Simulation summary

Task: estimate the r2SCAN+rVV10 result for a top Ba atom (originally bonded to 7 F) carrying 1 C2H5 (the surface has 1 F fewer) on BaF2(111) (1.48 nm² cell).
Answer: Bader charge on Ba 1.69 e, total ligand charge from Bader analysis -0.77 e, displacement of the Ba atom away from the surface 0.00 angstrom, minimum bond length of the Ba atom to the surface 2.63 angstrom and remaining surface coordination of the Ba atom, ligands excluded 6